DFT results

Within PBEsol, ordered Ga0.4Al0.6Bi in I-4m2, No. 119 (using the Ga2Al3Sb5 cell parameters) is found to have a lowest optical phonon at the zone centre (negative if imaginary) of 12.40 cm⁻¹.
Within LDA, KLaO2 in P63/mmc, No. 194 is found to have a lowest optical phonon at the zone centre (negative if imaginary) of 38.43 cm⁻¹, a mean electronic relative permittivity of 3.790, a long-wavelength refractive index (mean over directions) of 1.947 and a birefringence (extraordinary less ordinary index) of -0.211.
Within HSE06, FeGe2 in I4/mcm, No. 140 (3 GPa) (remark: doubtful) is found to have a lowest optical phonon at the zone centre (negative if imaginary) of 135.3 cm⁻¹.
Within PET-OMAD-S+D3(BJ) (machine-learned potential), HgCd4SeTe4 in R3m, No. 160 is found to have a lowest optical phonon at the zone centre (negative if imaginary) of 13.34 cm⁻¹.
AuAlTe2 in I-42d, No. 122 was studied in HSE06, where its lowest optical phonon at the zone centre (negative if imaginary) equals 24.11 cm⁻¹.
Ca2AgAs in Fm-3m, No. 225 was studied in MACE-MPA-0 (machine-learned potential), where its lowest optical phonon at the zone centre (negative if imaginary) equals 86.06 cm⁻¹.
Hf4S7Te in Pm was studied in r²SCAN+D3(BJ), where its lowest optical phonon at the zone centre (negative if imaginary) equals 20.49 cm⁻¹.
Within PBEsol, Nb2S5 in C2/c is found to have a lowest optical phonon at the zone centre (negative if imaginary) of 25.65 cm⁻¹.